First-principles data

At the r²SCAN level, a neutral Mg-on-Bi antisite in Mg4Bi3 (space group I-43d) (28-atom cell, Bi-rich) shows a formation energy of 0.94 eV.
According to LDA, a (110)-oriented SnRuMnTi surface (space group No. 216) (4.3 Å film) (remark: doubtful: it includes the strain energy of another functional's geometry) has an E_surf of 2.01 J m-2.
At the PBEsol level, W(Mo) in Al4MoTi (space group No. 119) (1 in 4) shows a substitution energy E_sub of 0.53 eV.
At the r²SCAN level, In(Sn) (site 1 of 2) in Sn3Cu4AgNi8 (space group No. 47) (1 in 6) shows a lattice parameter a of 3.835 angstrom, a length of lattice vector b of 6.945 angstrom, a c-axis lattice parameter of 7.663 angstrom, an average distance from the impurity site to the 12 nearest atoms of 2.635 angstrom and a relative change in mean atomic volume of -0.027 %.
At the HSE03 level, a (010)-oriented Ga5Co6Ge surface (space group No. 65) (6.0 Å film) (remark: doubtful: it includes the strain energy of another functional's geometry) shows an E_surf of 1.01 J m-2.
According to r²SCAN, P(Se) (site 4 of 7) in Zr3Hf2Se7Te3 (space group No. 1) (1 in 14) (remark: doubtful: it includes the strain energy of another functional's geometry) has a substitution energy E_sub of 1.76 eV.
According to rVV10, neutral Mo(Te) (site 3 of 3) in Mo2STe3 (space group No. 187) (36-atom cell) (remark: doubtful) has a M_tot per cell of 0.375 μ_B and a largest atomic spin magnetic moment of 0.165 μ_B.
According to HSE06, a (0001) film of Mg2Sc3Pd4 (about 9 Å thick (on the ordered crystal's own axes), with Hf for the outermost Sc) has an E_vac − EF of 2.97 eV.
At the PBEsol level, a (0001)-oriented ilmenite TiCoO3 surface (9.2 Å film) shows an E_surf of 0.91 J m-2.
According to rev-vdW-DF2, InGaSe3 (space group No. 36) has a formation energy per atom of -0.52 eV per atom.
At the PBEsol level, a (010)-oriented Y5LaSb6 surface (space group No. 12) (6.5 Å film) shows a D(E) averaged from about 0.2 eV below to about 0.2 eV above EF of 0.620 states/eV per atom.
According to BEEF-vdW, Nb(V) in L10 IrV (space group No. 123) (1 in 16) has a substitution energy E_sub of -0.01 eV.
At the r²SCAN level, Ga substituting for B in Pd5Cu5B2 (space group F-43m) (1 in 4) shows a D(E) averaged from about 0.4 eV below to about 0.4 eV above EF of 0.296 states/eV per atom.
According to r²SCAN, a (110)-oriented CuCo3 surface (space group No. 123) (5.2 Å film) has a magnetic moment per atom of 1.43 μB per atom.
At the WC level, Sr substituting for Ba in Ba2Ti5O9 (space group P4/mmm) (1 in 4) (remark: doubtful: it includes the strain energy of another functional's geometry) shows a substitution energy E_sub of -0.02 eV.
According to HSE06, Au substituting for Ag in Ca3Ag3As2Sb (space group P31m) (1 in 18) has a substitution energy E_sub of -0.08 eV.
According to r²SCAN, Ge(P) (next to 2 Nb and 4 Ta) in NbTaAsP (space group No. 1) (1 in 12) has a substitution energy E_sub of 1.79 eV.
At the r2SCAN+D3(BJ) level, Ga2SeS (space group No. 160) shows a lattice parameter a of 3.667 angstrom and a c-axis lattice parameter of 23.65 angstrom.
According to WC, a (100)-oriented ramsdellite TiO2 surface (18.8 Å film) has a computed electronic band gap of 2.66 eV. Measurements on bulk TiO2 (phase not stated) find a band gap of 2.9 eV.
According to OFR2, Al2IrCoO8 (space group No. 71) (remark: doubtful) has a volume per atom of 9.3 Å³ per atom.
According to MACE-MPA-0 (machine-learned potential), neutral v(Ti) in NiV2TiSi2 (space group No. 166) (24-atom cell, from the pure elements) has a formation energy of 3.18 eV.
According to GAM, a (110)-oriented slab of AgAuSc (about 7 Å thick, with Pd for the outermost Ag) has an E_vac − EF of 3.77 eV.
At the MACE-MPA-0 (machine-learned potential) level, Sb4As2Te3Se (space group No. 8) (remark: doubtful: it includes the strain energy of another functional's geometry) shows a formation energy per atom of -0.08 eV per atom.
According to HSE06, N(S) (next to 1 Ca and 5 Sr) in CaSr3S4 (space group No. 65) (1 in 16) has a lattice parameter a of 8.392 angstrom, a length of lattice vector b of 11.86 angstrom, a c-axis lattice parameter of 4.164 angstrom, an average distance from the impurity site to the 6 nearest atoms of 2.832 angstrom and a relative change in mean atomic volume of -1.892 %.